Computed values

The O PKA in InGaZnO₄ (indium gallium zinc oxide) (layered, Ga/Zn-ordered structure, axes b < a < c, bonded to 2 Ga and 2 Zn, 182-atom cell at 0 K, kicked about 3° off the line of one of its bonds, towards that neighbour, 3° from pointing at a bonded neighbour, 82° from the c axis, on a line that passes 0.1 Å from the Ga atom 1.9 Å ahead, one trajectory after a recoil of 35.7 eV) was studied in r2SCAN molecular dynamics, where its final PKA displacement equals 4.7 angstrom.